Al2Ge5O13 (space group C2/c, no. 15), gap: G0W0; the Bethe-Salpeter equation (on r²SCAN's bands); S_1 exciton binding energy (BSE): 0.322 eV; energy of the first bright exciton relative to the lowest singlet exciton: 0.000 meV; energy of the first non-dark singlet exciton relative to the lowest singlet: 0.000 meV; total oscillator strength f_tot of the first bright exciton: 0.30 per nm³; lowest bright exciton oscillator strength for optimally polarised light: 0.9 per nm³